Simulation summary

| Formula | Symmetry | Case | Method | Remark | Result |
|---|---|---|---|---|---|
| IrSbP | P21/c | -0.8% (001) biaxial strain | HSE | - | m_e* 1.23 m_e |
| SnSc3O | Pm-3m | - | DFT-LDA | - | formation energy from the elements -1.79 eV per atom |
| Sr3Sb2P | P-62m | [1-100]–[11-20] shear strain: +2.4% | HSE | - | calculated band gap E_g 0.42 eV |
| Ga6Hg2CdHf3 | C2/m | pressurized to 12 GPa | r²SCAN | - | maximum distance from Hg to its first-shell neighbors 2.927 angstrom; dilatation ΔV/V -8.534 % |
| Al2MnV | P4/mmm | - | HISS | - | calculated band gap E_g 0.00 eV |
| Sn4PbSe5 | C2/m | - | PET-OMat-S (machine-learned potential) | - | volume per atom 28.2 Å3/atom |
| In2Al5P5Sb2 | R3m | +1.5% uniaxial strain along [11-20] | HSE | - | calculated lowest direct bandgap 1.077 eV; energy difference ΔE with respect to the unstrained lattice 1.723 meV atom⁻¹; longitudinal stress in uniaxial tension (+) or compression (−) 1.534 GPa |
| corundum-type In2O3 | - | -3% [1-100] uniaxial strain | GGA-PBEsol | doubtful | m_h* (harmonic average over directions) 1.385 m_e |